formula  space group  functional  powder-averaged static SHG coefficient [pm/V]  maximum co-polarised NLO coefficient d in the static limit [pm/V]
SnIF  Ama2  r²SCAN, static, by perturbation theory  26.71  53.75
barium tellurite  R3c  r²SCAN, static, by perturbation theory  5.91  7.68
KY(CO3)F2  R3m  r²SCAN, static, by perturbation theory  1.82  2.64
Li2B3N3I2  P321  r²SCAN, static, by perturbation theory  3.08  4.46
defect chalcopyrite zinc aluminum telluride  -  r²SCAN, static, by perturbation theory  34.17  46.68
tellurium dioxide  P212121  r²SCAN, static, by perturbation theory  0.64  0.87
AgZnVO4  I-4  r²SCAN, static, by perturbation theory  7.16  9.78
Sr2SiP4  I-42d  r²SCAN, static, by perturbation theory  9.16  12.52
potassium pentafluorotellurate  Cm  r²SCAN, static, by perturbation theory  0.38  0.63